Simulation summary

[r²SCAN+rVV10] Cl2 Cs1 Hg1 (space group #139): absorption cross section per unit volume of a small sphere in water from 400 to 700 nm = 14 μm²/μm³, absorption cross section per unit volume of a small sphere in water from 700 to 1350 nm = 3.7 μm²/μm³